We ran PBEsol on HSE06 geometries on Cu_{i}–Zr_{Si} in alpha-quartz SiO2 (+2 charge state, S = 1/2, symmetry close to C1) and found that its net spin on all the Cu atoms is 0.61 electrons, its net spin on all the O atoms is 0.39 electrons, its net spin on all the Si atoms is 0.01 electrons and its net spin on all the Zr atoms is 0.00 electrons.